Calculated properties

Task: estimate the hybrid DFT (HSE06) result for the (100) surface of EuTiO3Cl (C2/m) (9.3 Å film) (remark: doubtful: it includes the strain energy of another functional's geometry).
Answer: surface formation energy 1.01 J m-2

Q: What does PBEsol+DMFT give for Ru<sub>3</sub>Co<sub>5</sub>Si<sub>8</sub> (R3)?
A: The maximum dynamically screened moment of a d shell in the paramagnetic state is 0.308 μB and the largest instantaneous d-shell magnetic moment is 1.399 μB.

Task: estimate the DFT (r2SCAN) result for a (100) surface slab of Sr<sub>2</sub>Pd<sub>2</sub>Ga (about 10 Å thick (on the ordered crystal's own axes)).
Answer: E<sub>vac</sub> − E<sub>F</sub> 2.64 eV

Task: estimate the r²SCAN+rVV10 result for Zr<sub>4</sub>VCN<sub>4</sub> (110) (I4mm) (4.5 Å film).
Answer: DOS near E<sub>F</sub> (about ±0.2 eV) 0.464 states/eV per atom, electron spin polarization in an energy window around E<sub>F</sub> 7.09 % and maximum spin magnetic moment on a single atom 1.690 μB

Task: estimate the DFT (r2SCAN) result for Nb<sub>6</sub>Mn<sub>5</sub>Ru (001) (Immm) (12.9 Å film).
Answer: E<sub>vac</sub> − E<sub>F</sub> 4.45 eV

Task: estimate the DFT-PBEsol result for Sc4Rh2NiGa (R-3m).
Answer: enthalpy of formation -0.75 eV per atom

Task: estimate the r²SCAN+SOC result for Hf substituting for Sc (site 3 of 3) in Sc5Pt4Sn (P4/mmm) (1 in 20) (remark: doubtful: it includes the strain energy of another functional's geometry).
Answer: substitution energy E<sub>sub</sub> 0.79 eV

Task: estimate the PET-OMat-S (machine-learned potential) result for a neutral Hf vacancy (site 1 of 2) in Hf3Si (I4/mmm) (36-atom cell, Hf-rich).
Answer: E<sub>f</sub> 1.55 eV

Task: estimate the DFT (r2SCAN) result for a vanadium atom occupying a W lattice site (site 3 of 3) in W<sub>5</sub>Mo (P4/mmm) (1 in 20).
Answer: lattice constant a 3.159 Å, c-axis length 9.472 Å, mean dopant–neighbour distance over the 8 closest atoms 2.721 Å and lattice volume change on a per-atom basis -0.674 %

Task: estimate the DFT-PBEsol result for HfNb<sub>2</sub>Mo<sub>8</sub> (110) (C2/m) (9.3 Å film).
Answer: E<sub>vac</sub> − E<sub>F</sub> 3.86 eV

Task: estimate the r²SCAN+D3(BJ)-ATM result for the (11-20) surface of InTeS2 (R-3m) (3.8 Å film).
Answer: surface formation energy 0.31 J m-2

Task: estimate the PET-OMAD-S (machine-learned potential) result for Sn6Te4S5 (P1) (remark: doubtful: it includes the strain energy of another functional's geometry).
Answer: mixing energy relative to Sn<sub>2</sub>Te<sub>3</sub> and Sn<sub>2</sub>S<sub>3</sub> in the R-3m structure 26.29 meV per atom

Q: What does hybrid DFT (HSE06) give for the (111) surface of Sc2Rh6B (Fm-3m) (13.7 Å film)?
A: The DOS near E<sub>F</sub> (about ±0.2 eV) is 0.577 states/eV per atom.

Task: estimate the PET-OMat-S (machine-learned potential) result for AlGa<sub>4</sub>Sb<sub>3</sub>Se<sub>3</sub> (Pmm2).
Answer: polycrystalline shear modulus in the Voigt-Reuss-Hill approximation 19.25 GPa, E<sub>VRH</sub> 48.05 GPa, highest phonon frequency at q = 0 for the cell used in the calculation 314.8 1/cm, mixing energy relative to Al<sub>5</sub>Sb<sub>3</sub>Se<sub>3</sub> and Ga<sub>5</sub>Sb<sub>3</sub>Se<sub>3</sub> in the Pmm2 structure 23.50 meV per atom, polycrystalline Poisson's ratio ν (Hill average) 0.248 and polycrystalline longitudinal sound velocity 3.520 km/s

Q: What does DFT (r2SCAN) give for a Bi atom occupying a Te lattice site in chalcopyrite silver aluminum ditelluride (1 in 16)?
A: The total magnetization of the cell is 1 μB and the maximum spin magnetic moment on a single atom is 0.257 μB.

Task: estimate the hybrid DFT (HSE06) result for a neutral As vacancy (next to 4 In) in In5AlN4As2 (P3m1) (36-atom cell).
Answer: DOS near E<sub>F</sub> (about ±0.4 eV) 0.114 states/eV per atom